Relaxed structures from a DFT study of H at the coincidence interface of Cu(111) with two sheets of 2H-MoS2

They can include metastable forms and reference structures, such as a clean host or a free molecule. Learned potentials proposed many of the starting structures, and made any amorphous part.

A periodic cell (Cu114HMo24S48), relaxed in r2SCAN+rVV10 with the first 31 atoms held:
187
Lattice="-10.0695 4.3602 0 1.2587 -10.9005 0 0 0 24.2559" pbc="T T T"
Cu -2.632 -4.004 0.628
Cu -3.869 -6.248 0.667
Cu -1.297 -6.196 0.668
Cu -5.198 -4.065 0.668
Cu -0.071 -3.953 0.667
Cu -3.957 -1.812 0.667
Cu -1.402 -1.752 0.668
Cu 1.121 -10.512 0.813
Cu -2.593 -8.385 0.753
Cu -0.075 -8.361 0.813
Cu -6.429 -6.229 0.761
Cu -7.684 -4.04 0.813
Cu -8.876 -1.82 0.761
Cu -6.446 -1.847 0.753
Cu -7.65 0.378 0.776
Cu -5.177 0.36 0.776
Cu -2.661 0.397 0.761
Cu -6.398 2.511 0.776
Cu -8.927 2.58 0.753
S -2.632 -4.004 22.599
S -2.005 -9.454 22.706
S -7.037 -7.277 22.706
S -3.888 -6.867 22.655
S -0.783 -6.52 22.654
S -8.926 -4.731 22.714
S -5.735 -4.347 22.654
S -7.665 -1.823 22.706
S -4.483 -1.485 22.655
S -1.378 -1.145 22.654
S -9.595 0.699 22.655
S -6.408 1.083 22.722
Cu -2.607 -6.904 2.734
Cu -3.883 -4.748 2.693
Cu -1.369 -4.725 2.694
Cu -5.151 -2.587 2.735
Cu -2.646 -2.558 2.695
Cu -0.14 -2.542 2.734
Cu -1.362 -9.09 2.81
Cu -7.681 -6.912 2.809
Cu -5.136 -6.915 2.764
Cu -0.102 -6.902 2.785
Cu -6.402 -4.758 2.784
Cu -7.666 -2.571 2.809
Cu -8.935 -0.366 2.764
Cu -6.413 -0.394 2.783
Cu -3.898 -0.392 2.764
Cu -1.395 -0.373 2.787
Cu -7.679 1.814 2.784
Cu -5.134 1.808 2.784
Cu -8.927 -4.737 2.852
Cu -3.879 -7.639 4.806
Cu -1.374 -7.637 4.826
Cu -5.133 -5.472 4.814
Cu -2.63 -5.461 4.791
Cu -0.128 -5.459 4.812
Cu -6.399 -3.307 4.822
Cu -3.884 -3.307 4.789
Cu -1.388 -3.296 4.79
Cu -7.675 -1.115 4.818
Cu -5.147 -1.134 4.806
Cu -2.642 -1.131 4.817
Cu -0.131 -1.121 4.827
Cu -8.945 1.07 4.806
Cu -6.409 1.065 4.8
Cu -3.889 1.06 4.817
Cu -7.666 3.252 4.817
Cu -0.122 -9.84 4.856
Cu -7.663 -5.477 4.85
Cu -8.93 -3.285 4.856
Cu -7.673 0.33 6.837
Cu -5.148 0.32 6.838
Cu -6.405 2.512 6.833
Cu 1.133 -10.578 6.886
Cu -2.631 -8.382 6.855
Cu -0.124 -8.377 6.887
Cu -6.402 -6.211 6.872
Cu -3.88 -6.2 6.888
Cu -1.378 -6.189 6.886
Cu -7.664 -4.035 6.884
Cu -5.14 -4.036 6.888
Cu -2.633 -4.03 6.901
Cu -0.133 -4.021 6.883
Cu -6.405 -1.869 6.856
Cu -3.895 -1.876 6.881
Cu -1.392 -1.864 6.892
Cu -8.936 -1.835 6.878
Cu -2.644 0.321 6.881
Cu -8.939 2.509 6.858
Cu -6.413 -0.424 8.849
Cu -1.387 -9.122 8.907
Cu -7.669 -6.952 8.901
Cu -5.138 -6.965 8.899
Cu -2.61 -6.948 8.938
Cu -0.119 -6.913 8.941
Cu -8.938 -4.763 8.904
Cu -6.399 -4.779 8.936
Cu -7.674 -2.585 8.899
Cu -8.93 -0.374 8.91
Cu -3.915 -0.44 8.91
Cu -1.401 -0.419 8.933
Cu -7.668 1.772 8.856
Cu -5.148 1.764 8.858
Cu -3.885 -4.765 8.977
Cu -1.371 -4.745 8.997
Cu -5.166 -2.606 8.963
Cu -2.65 -2.596 9.001
Cu -0.125 -2.57 8.95
Cu -6.417 1.016 10.832
Cu -0.121 -9.852 10.909
Cu -7.697 -5.519 10.917
Cu -8.915 -3.315 10.918
Cu -7.674 -1.118 10.884
Cu -3.9 1.006 10.883
Cu -7.67 3.187 10.89
Cu -3.857 -7.815 10.956
Cu -1.307 -7.71 10.985
Cu -5.224 -5.538 11.01
Cu -0.049 -5.456 11.023
Cu -6.474 -3.344 10.987
Cu -5.229 -1.138 10.965
Cu -2.687 -1.099 11.016
Cu -0.125 -1.089 10.966
Cu -8.893 1.095 10.954
Cu -2.542 -5.489 11.059
Cu -3.949 -3.309 11.062
Cu -1.364 -3.254 11.061
H -3.879 -6.305 11.509
S -3.682 -8.618 13.287
S -0.557 -8.275 13.278
S -8.71 -6.499 13.268
S -7.428 -3.564 13.277
S -1.18 -2.88 13.348
S -9.385 -1.036 13.308
S -6.17 -0.683 13.268
S -3.031 -0.34 13.291
S -8.104 1.872 13.275
S -5.568 -6.077 13.356
S -2.406 -5.719 13.402
S -4.272 -3.231 13.355
Mo -6.404 1.151 14.847
Mo -2.001 -9.39 14.863
Mo -7.041 -7.206 14.881
Mo -3.89 -6.832 14.915
Mo -0.738 -6.487 14.922
Mo -8.925 -4.663 14.858
Mo -5.779 -4.286 14.919
Mo -7.666 -1.755 14.862
Mo -4.508 -1.398 14.89
Mo -1.361 -1.034 14.893
Mo -9.554 0.782 14.896
Mo -2.624 -3.932 14.963
S -3.681 -8.68 16.427
S -0.529 -8.329 16.434
S -8.708 -6.466 16.431
S -7.481 -3.562 16.433
S -6.202 -0.657 16.417
S -3.044 -0.295 16.436
S -8.066 1.875 16.426
S -5.584 -6.118 16.464
S -2.415 -5.772 16.499
S -4.323 -3.19 16.488
S -1.134 -2.829 16.48
S -9.323 -1.034 16.452
S -3.911 -6.928 19.522
S -0.73 -6.564 19.523
S -5.801 -4.369 19.524
S -2.632 -4.002 19.475
S -4.525 -1.432 19.521
S -1.365 -1.075 19.524
S -9.529 0.711 19.521
S -2.007 -9.44 19.552
S -7.048 -7.284 19.552
S -8.925 -4.73 19.565
S -7.652 -1.827 19.552
S -6.408 1.084 19.558
Mo -2.429 -5.816 21.043
Mo -4.303 -3.272 21.043
Mo -1.164 -2.922 21.043
Mo -3.687 -8.724 21.109
Mo -0.539 -8.361 21.114
Mo -8.715 -6.553 21.115
Mo -5.573 -6.181 21.087
Mo -7.452 -3.637 21.115
Mo -9.345 -1.102 21.087
Mo -6.191 -0.73 21.109
Mo -3.048 -0.367 21.088
Mo -8.088 1.802 21.109

A periodic cell (Cu114HMo24S48), relaxed in r2SCAN+rVV10 with the first 31 atoms held:
187
Lattice="-10.0695 4.3602 0 1.2587 -10.9005 0 0 0 24.2559" pbc="T T T"
Cu -2.632 -4.004 0.628
Cu -3.869 -6.248 0.667
Cu -1.297 -6.196 0.668
Cu -5.198 -4.065 0.668
Cu -0.071 -3.953 0.667
Cu -3.957 -1.812 0.667
Cu -1.402 -1.752 0.668
Cu 1.121 -10.512 0.813
Cu -2.593 -8.385 0.753
Cu -0.075 -8.361 0.813
Cu -6.429 -6.229 0.761
Cu -7.684 -4.04 0.813
Cu -8.876 -1.82 0.761
Cu -6.446 -1.847 0.753
Cu -7.65 0.378 0.776
Cu -5.177 0.36 0.776
Cu -2.661 0.397 0.761
Cu -6.398 2.511 0.776
Cu -8.927 2.58 0.753
S -2.632 -4.004 22.599
S -2.005 -9.454 22.706
S -7.037 -7.277 22.706
S -3.888 -6.867 22.655
S -0.783 -6.52 22.654
S -8.926 -4.731 22.714
S -5.735 -4.347 22.654
S -7.665 -1.823 22.706
S -4.483 -1.485 22.655
S -1.378 -1.145 22.654
S -9.595 0.699 22.655
S -6.408 1.083 22.722
Cu -2.6 -6.893 2.734
Cu -3.876 -4.737 2.693
Cu -1.362 -4.714 2.694
Cu -5.145 -2.576 2.736
Cu -2.639 -2.548 2.694
Cu -0.134 -2.53 2.735
Cu -1.358 -9.076 2.809
Cu -7.675 -6.899 2.807
Cu -5.13 -6.902 2.763
Cu -0.094 -6.889 2.785
Cu -6.395 -4.744 2.784
Cu -7.659 -2.56 2.811
Cu -8.928 -0.354 2.765
Cu -6.405 -0.381 2.785
Cu -3.891 -0.38 2.765
Cu -1.389 -0.361 2.784
Cu -7.674 1.826 2.783
Cu -5.129 1.82 2.782
Cu -8.921 -4.724 2.852
Cu -3.867 -7.614 4.801
Cu -1.358 -7.612 4.825
Cu -7.648 -5.452 4.849
Cu -5.119 -5.445 4.812
Cu -2.613 -5.435 4.791
Cu -0.114 -5.434 4.816
Cu -6.384 -3.279 4.827
Cu -3.868 -3.279 4.79
Cu -1.374 -3.272 4.793
Cu -7.661 -1.09 4.819
Cu -5.133 -1.109 4.808
Cu -2.626 -1.107 4.815
Cu -0.118 -1.097 4.825
Cu -8.933 1.094 4.807
Cu -6.398 1.091 4.802
Cu -3.879 1.086 4.816
Cu -7.654 3.276 4.815
Cu -0.112 -9.815 4.851
Cu -8.916 -3.261 4.854
Cu -2.611 -8.338 6.85
Cu -7.659 0.366 6.84
Cu -5.134 0.358 6.837
Cu -6.387 2.554 6.833
Cu 1.149 -10.541 6.878
Cu -0.1 -8.345 6.883
Cu -6.378 -6.175 6.869
Cu -3.855 -6.159 6.878
Cu -1.358 -6.157 6.896
Cu -7.641 -4 6.883
Cu -5.111 -3.996 6.886
Cu -2.612 -3.992 6.91
Cu -0.114 -3.989 6.888
Cu -8.914 -1.803 6.881
Cu -6.387 -1.826 6.861
Cu -3.872 -1.831 6.885
Cu -1.373 -1.825 6.892
Cu -2.629 0.358 6.875
Cu -8.921 2.545 6.856
Cu -5.121 1.823 8.845
Cu -1.364 -9.07 8.893
Cu -7.644 -6.899 8.892
Cu -5.095 -6.904 8.9
Cu -0.092 -6.882 8.944
Cu -8.908 -4.721 8.901
Cu -6.355 -4.729 8.92
Cu -7.641 -2.542 8.901
Cu -0.105 -2.526 8.934
Cu -6.392 -0.363 8.859
Cu -3.896 -0.373 8.916
Cu -1.386 -0.364 8.932
Cu -8.908 -0.338 8.921
Cu -7.643 1.832 8.855
Cu -2.595 -6.896 8.953
Cu -3.851 -4.726 8.995
Cu -1.345 -4.71 9.007
Cu -5.131 -2.549 8.952
Cu -2.627 -2.54 9.005
Cu -6.365 1.107 10.831
Cu -0.112 -9.766 10.906
Cu -6.346 -7.606 10.879
Cu -7.637 -5.425 10.892
Cu -8.872 -3.259 10.922
Cu -7.622 -1.065 10.899
Cu -3.893 1.095 10.885
Cu -3.834 -7.68 10.95
Cu -1.305 -7.651 10.981
Cu -5.128 -5.505 11.005
Cu -0.022 -5.437 11.034
Cu -6.415 -3.287 10.959
Cu -5.191 -1.081 10.963
Cu -2.687 -1.034 11.028
Cu -0.102 -0.942 10.975
Cu -8.798 1.131 10.959
Cu -2.574 -5.489 11.065
Cu -3.918 -3.287 11.063
Cu -1.383 -3.241 11.074
H -0.002 -2.435 11.549
S -0.617 -8.426 13.268
S -5.611 -6.231 13.291
S 0.613 -5.523 13.313
S -7.507 -3.707 13.256
S -6.24 -0.824 13.274
S -3.088 -0.487 13.31
S -8.162 1.701 13.314
S -5 2.121 13.272
S -10.045 4.24 13.289
S -2.496 -5.858 13.357
S -4.335 -3.356 13.353
S -1.284 -3.038 13.421
Mo -3.955 -6.982 14.893
Mo -0.815 -6.629 14.903
Mo -8.988 -4.811 14.852
Mo -5.845 -4.434 14.89
Mo -7.737 -1.902 14.861
Mo -4.578 -1.539 14.899
Mo -1.433 -1.181 14.919
Mo -9.626 0.635 14.921
Mo -6.465 1.002 14.859
Mo -3.322 1.366 14.86
Mo -8.354 3.55 14.867
Mo -2.712 -4.091 14.979
S -0.59 -8.464 16.423
S -5.642 -6.258 16.438
S -7.54 -3.712 16.418
S -6.276 -0.807 16.425
S -3.117 -0.43 16.45
S -8.127 1.741 16.436
S -4.999 2.084 16.423
S -10.016 4.293 16.431
S -2.489 -5.936 16.49
S -4.413 -3.339 16.488
S -1.216 -2.984 16.507
S -9.398 -1.192 16.452
S -3.914 -6.932 19.522
S -0.732 -6.569 19.524
S -5.803 -4.375 19.524
S -2.635 -4.008 19.475
S -4.527 -1.437 19.521
S -1.367 -1.079 19.523
S -9.531 0.706 19.522
S -2.008 -9.443 19.551
S -7.049 -7.288 19.552
S -8.927 -4.734 19.565
S -7.655 -1.831 19.552
S -6.41 1.079 19.558
Mo -2.431 -5.819 21.044
Mo -4.304 -3.275 21.043
Mo -1.165 -2.925 21.043
Mo -3.688 -8.726 21.109
Mo -0.54 -8.364 21.114
Mo -8.716 -6.555 21.114
Mo -5.574 -6.184 21.088
Mo -7.454 -3.64 21.115
Mo -9.346 -1.105 21.088
Mo -6.192 -0.734 21.109
Mo -3.049 -0.37 21.087
Mo -8.088 1.8 21.109

A periodic cell (Cu113HMo24S48), relaxed in r2SCAN+rVV10 with the first 31 atoms held:
186
Lattice="-10.0695 4.3602 0 1.2587 -10.9005 0 0 0 24.2559" pbc="T T T"
Cu -2.632 -4.004 0.628
Cu -3.869 -6.248 0.667
Cu -1.297 -6.196 0.668
Cu -5.198 -4.065 0.668
Cu -0.071 -3.953 0.667
Cu -3.957 -1.812 0.667
Cu -1.402 -1.752 0.668
Cu 1.121 -10.512 0.813
Cu -2.593 -8.385 0.753
Cu -0.075 -8.361 0.813
Cu -6.429 -6.229 0.761
Cu -7.684 -4.04 0.813
Cu -8.876 -1.82 0.761
Cu -6.446 -1.847 0.753
Cu -7.65 0.378 0.776
Cu -5.177 0.36 0.776
Cu -2.661 0.397 0.761
Cu -6.398 2.511 0.776
Cu -8.927 2.58 0.753
S -2.632 -4.004 22.599
S -2.005 -9.454 22.706
S -7.037 -7.277 22.706
S -3.888 -6.867 22.655
S -0.783 -6.52 22.654
S -8.926 -4.731 22.714
S -5.735 -4.347 22.654
S -7.665 -1.823 22.706
S -4.483 -1.485 22.655
S -1.378 -1.145 22.654
S -9.595 0.699 22.655
S -6.408 1.083 22.722
Cu -2.611 -6.9 2.738
Cu -3.886 -4.741 2.695
Cu -1.371 -4.722 2.693
Cu -5.153 -2.579 2.737
Cu -2.646 -2.554 2.694
Cu -0.139 -2.537 2.737
Cu -1.366 -9.085 2.812
Cu -7.679 -6.905 2.813
Cu -5.137 -6.909 2.768
Cu -0.107 -6.898 2.788
Cu -6.404 -4.749 2.788
Cu -7.668 -2.564 2.813
Cu -8.937 -0.362 2.769
Cu -6.414 -0.385 2.79
Cu -3.898 -0.385 2.768
Cu -1.396 -0.369 2.785
Cu -7.68 1.819 2.79
Cu -5.138 1.813 2.79
Cu -8.928 -4.732 2.853
Cu -3.885 -7.631 4.819
Cu -1.383 -7.631 4.833
Cu -5.137 -5.456 4.816
Cu -0.134 -5.451 4.817
Cu -2.635 -5.45 4.792
Cu -6.401 -3.284 4.833
Cu -3.886 -3.289 4.791
Cu -1.39 -3.287 4.79
Cu -7.677 -1.1 4.83
Cu -5.15 -1.118 4.814
Cu -2.64 -1.121 4.817
Cu -0.13 -1.109 4.826
Cu -8.945 1.079 4.816
Cu -6.413 1.079 4.819
Cu -3.894 1.071 4.827
Cu -7.666 3.263 4.829
Cu -0.125 -9.831 4.855
Cu -7.663 -5.46 4.857
Cu -8.936 -3.273 4.854
Cu 1.136 -10.561 6.887
Cu -2.646 -8.371 6.881
Cu -0.128 -8.366 6.882
Cu -6.401 -6.191 6.883
Cu -3.889 -6.182 6.89
Cu -1.396 -6.182 6.893
Cu -7.663 -4.003 6.887
Cu -5.14 -4.013 6.89
Cu -2.641 -4.013 6.9
Cu -0.14 -4.012 6.885
Cu -3.895 -1.851 6.887
Cu -1.386 -1.851 6.89
Cu -8.942 -1.82 6.883
Cu -6.404 -1.829 6.883
Cu -7.679 0.349 6.866
Cu -5.155 0.341 6.859
Cu -2.646 0.333 6.881
Cu -8.943 2.523 6.864
Cu -6.412 2.529 6.867
Cu -1.39 -9.106 8.901
Cu -7.666 -6.939 8.908
Cu -5.137 -6.939 8.936
Cu -0.13 -6.9 8.926
Cu -6.398 -4.753 8.928
Cu -8.926 -4.738 8.899
Cu -7.668 -2.536 8.913
Cu -6.442 -0.351 8.923
Cu -3.912 -0.41 8.917
Cu -1.395 -0.397 8.932
Cu -8.939 -0.349 8.932
Cu -7.677 1.801 8.899
Cu -5.19 1.791 8.922
Cu -2.642 -6.938 8.967
Cu -3.891 -4.752 8.989
Cu -1.389 -4.735 8.986
Cu -5.167 -2.576 8.958
Cu -2.652 -2.568 8.993
Cu -0.126 -2.561 8.96
H -5.397 0.48 10.212
Cu -0.132 -9.822 10.901
Cu -7.685 -5.49 10.907
Cu -8.922 -3.3 10.906
Cu -7.69 -1.09 10.929
Cu -3.907 1.071 10.921
Cu -7.643 3.211 10.915
Cu -3.871 -7.717 10.991
Cu -1.33 -7.678 10.964
Cu -5.165 -5.548 11.004
Cu -2.598 -5.497 11.041
Cu -0.063 -5.441 10.999
Cu -6.466 -3.325 10.969
Cu -3.952 -3.303 11.041
Cu -1.365 -3.243 11.04
Cu -5.253 -1.109 10.983
Cu -2.686 -1.081 11.008
Cu -0.115 -1.058 10.966
Cu -8.867 1.126 10.967
S -3.672 -8.702 13.188
S -0.542 -8.35 13.218
S -8.707 -6.573 13.213
S -7.42 -3.634 13.22
S -6.164 -0.754 13.196
S -8.096 1.793 13.18
S -5.535 -6.143 13.257
S -2.424 -5.79 13.307
S -4.264 -3.289 13.31
S -1.177 -2.946 13.303
S -9.381 -1.102 13.252
S -3.021 -0.416 13.253
Mo -1.991 -9.461 14.801
Mo -7.022 -7.275 14.799
Mo -3.883 -6.91 14.839
Mo -8.914 -4.732 14.803
Mo -7.66 -1.825 14.803
Mo -4.504 -1.465 14.842
Mo -1.352 -1.106 14.848
Mo -9.545 0.714 14.834
Mo -6.398 1.08 14.766
Mo -0.743 -6.556 14.853
Mo -5.767 -4.358 14.857
Mo -2.621 -4.007 14.905
S -8.052 1.811 16.349
S -3.679 -8.754 16.351
S -0.522 -8.392 16.372
S -8.683 -6.538 16.369
S -5.571 -6.195 16.39
S -2.417 -5.85 16.432
S -7.47 -3.631 16.375
S -4.317 -3.263 16.434
S -1.125 -2.906 16.428
S -9.324 -1.105 16.388
S -6.203 -0.717 16.354
S -3.037 -0.359 16.388
S -2.007 -9.441 19.549
S -7.048 -7.286 19.55
S -3.911 -6.93 19.519
S -0.73 -6.566 19.521
S -5.801 -4.372 19.521
S -2.631 -4.005 19.472
S -7.652 -1.829 19.55
S -4.525 -1.434 19.519
S -1.365 -1.078 19.521
S -9.529 0.709 19.519
S -8.925 -4.732 19.563
S -6.408 1.082 19.555
Mo -2.429 -5.817 21.042
Mo -4.302 -3.274 21.041
Mo -1.164 -2.923 21.042
Mo -3.687 -8.724 21.107
Mo -0.539 -8.363 21.113
Mo -8.716 -6.554 21.113
Mo -5.572 -6.183 21.086
Mo -7.452 -3.639 21.113
Mo -9.345 -1.103 21.086
Mo -6.191 -0.731 21.108
Mo -3.047 -0.369 21.086
Mo -8.087 1.801 21.107

A periodic cell (Cu114HMo24S48), relaxed in r2SCAN+rVV10 with the first 31 atoms held:
187
Lattice="-10.0695 4.3602 0 1.2587 -10.9005 0 0 0 24.2559" pbc="T T T"
Cu -2.632 -4.004 0.628
Cu -3.869 -6.248 0.667
Cu -1.297 -6.196 0.668
Cu -5.198 -4.065 0.668
Cu -0.071 -3.953 0.667
Cu -3.957 -1.812 0.667
Cu -1.402 -1.752 0.668
Cu 1.121 -10.512 0.813
Cu -2.593 -8.385 0.753
Cu -0.075 -8.361 0.813
Cu -6.429 -6.229 0.761
Cu -7.684 -4.04 0.813
Cu -8.876 -1.82 0.761
Cu -6.446 -1.847 0.753
Cu -7.65 0.378 0.776
Cu -5.177 0.36 0.776
Cu -2.661 0.397 0.761
Cu -6.398 2.511 0.776
Cu -8.927 2.58 0.753
S -2.632 -4.004 22.599
S -2.005 -9.454 22.706
S -7.037 -7.277 22.706
S -3.888 -6.867 22.655
S -0.783 -6.52 22.654
S -8.926 -4.731 22.714
S -5.735 -4.347 22.654
S -7.665 -1.823 22.706
S -4.483 -1.485 22.655
S -1.378 -1.145 22.654
S -9.595 0.699 22.655
S -6.408 1.083 22.722
Cu -2.609 -6.899 2.737
Cu -3.886 -4.743 2.692
Cu -1.372 -4.72 2.695
Cu -5.155 -2.58 2.733
Cu -2.648 -2.553 2.692
Cu -0.142 -2.535 2.736
Cu -1.365 -9.085 2.812
Cu -7.681 -6.904 2.81
Cu -5.137 -6.909 2.767
Cu -0.105 -6.897 2.788
Cu -6.403 -4.751 2.788
Cu -7.669 -2.566 2.811
Cu -8.94 -0.36 2.764
Cu -6.416 -0.387 2.786
Cu -3.9 -0.386 2.767
Cu -1.398 -0.367 2.787
Cu -7.681 1.82 2.785
Cu -5.137 1.812 2.785
Cu -8.929 -4.731 2.855
Cu -3.884 -7.633 4.808
Cu -1.379 -7.627 4.83
Cu -5.137 -5.46 4.818
Cu -2.637 -5.451 4.793
Cu -0.136 -5.447 4.817
Cu -6.404 -3.288 4.828
Cu -3.889 -3.292 4.781
Cu -1.393 -3.282 4.791
Cu -7.685 -1.1 4.818
Cu -5.154 -1.12 4.809
Cu -2.642 -1.12 4.818
Cu -0.132 -1.105 4.825
Cu -8.951 1.084 4.807
Cu -6.415 1.077 4.807
Cu -3.894 1.072 4.823
Cu -7.669 3.265 4.821
Cu -0.127 -9.828 4.857
Cu -7.665 -5.463 4.857
Cu -8.936 -3.272 4.857
Cu -7.689 0.35 6.842
Cu -5.16 0.344 6.849
Cu -6.415 2.53 6.844
Cu 1.127 -10.557 6.888
Cu -2.636 -8.363 6.865
Cu -0.129 -8.362 6.891
Cu -6.408 -6.197 6.887
Cu -3.889 -6.196 6.889
Cu -1.389 -6.178 6.899
Cu -7.672 -4.015 6.893
Cu -5.171 -4.03 6.882
Cu -2.618 -4.026 6.891
Cu -0.138 -4.003 6.889
Cu -8.946 -1.82 6.883
Cu -6.424 -1.835 6.863
Cu -3.902 -1.82 6.876
Cu -1.385 -1.837 6.894
Cu -2.649 0.34 6.888
Cu -8.946 2.529 6.86
H -3.903 -3.299 7.971
Cu -1.398 -9.093 8.913
Cu -7.687 -6.936 8.907
Cu -5.143 -6.933 8.925
Cu -0.125 -6.898 8.942
Cu -8.947 -4.749 8.913
Cu -7.681 -2.563 8.908
Cu -8.942 -0.354 8.92
Cu -6.428 -0.382 8.868
Cu -3.931 -0.382 8.939
Cu -1.414 -0.39 8.942
Cu -7.686 1.802 8.862
Cu -5.164 1.804 8.868
Cu -2.63 -6.921 8.965
Cu -6.419 -4.766 8.955
Cu -3.895 -4.782 9.046
Cu -1.373 -4.733 9.015
Cu -5.203 -2.559 9.007
Cu -2.638 -2.55 9.045
Cu -0.139 -2.553 8.961
Cu -6.431 1.075 10.846
Cu -0.147 -9.813 10.921
Cu -7.706 -5.496 10.927
Cu -8.932 -3.294 10.917
Cu -7.686 -1.09 10.896
Cu -3.936 1.074 10.911
Cu -7.672 3.233 10.898
Cu -3.879 -7.708 10.973
Cu -1.341 -7.671 10.984
Cu -5.182 -5.544 11.039
Cu -0.063 -5.441 11.028
Cu -6.486 -3.331 11.003
Cu -5.248 -1.096 10.998
Cu -2.716 -1.058 11.039
Cu -0.141 -1.057 10.98
Cu -8.903 1.128 10.968
Cu -2.604 -5.501 11.074
Cu -3.961 -3.303 11.094
Cu -1.375 -3.24 11.075
S -3.668 -8.706 13.262
S -0.545 -8.356 13.255
S -8.706 -6.577 13.257
S -5.533 -6.149 13.301
S -2.428 -5.793 13.348
S -7.415 -3.633 13.265
S -1.177 -2.949 13.347
S -9.377 -1.103 13.293
S -6.154 -0.759 13.269
S -3.02 -0.42 13.302
S -8.101 1.79 13.259
S -4.265 -3.288 13.358
Mo -7.022 -7.276 14.85
Mo -8.913 -4.734 14.842
Mo -6.397 1.076 14.834
Mo -1.988 -9.466 14.852
Mo -3.881 -6.911 14.89
Mo -0.743 -6.559 14.889
Mo -5.768 -4.364 14.9
Mo -2.62 -4.011 14.947
Mo -7.659 -1.828 14.854
Mo -4.501 -1.468 14.898
Mo -1.351 -1.108 14.893
Mo -9.549 0.709 14.885
S -3.672 -8.753 16.41
S -0.518 -8.391 16.413
S -8.685 -6.535 16.413
S -5.571 -6.195 16.437
S -7.47 -3.637 16.418
S -9.328 -1.112 16.432
S -6.203 -0.726 16.415
S -3.031 -0.362 16.438
S -8.059 1.81 16.407
S -2.411 -5.852 16.474
S -4.316 -3.271 16.48
S -1.129 -2.909 16.473
S -3.911 -6.93 19.521
S -0.73 -6.567 19.523
S -5.801 -4.372 19.523
S -2.632 -4.005 19.474
S -4.525 -1.435 19.52
S -1.365 -1.077 19.523
S -9.529 0.709 19.521
S -2.006 -9.441 19.551
S -7.047 -7.286 19.551
S -8.925 -4.732 19.564
S -7.653 -1.829 19.551
S -6.408 1.082 19.557
Mo -2.429 -5.817 21.043
Mo -4.302 -3.274 21.043
Mo -1.163 -2.923 21.043
Mo -3.687 -8.724 21.108
Mo -0.539 -8.363 21.114
Mo -8.715 -6.554 21.114
Mo -5.573 -6.183 21.087
Mo -7.453 -3.639 21.114
Mo -9.345 -1.103 21.087
Mo -6.191 -0.732 21.108
Mo -3.047 -0.369 21.086
Mo -8.087 1.801 21.109
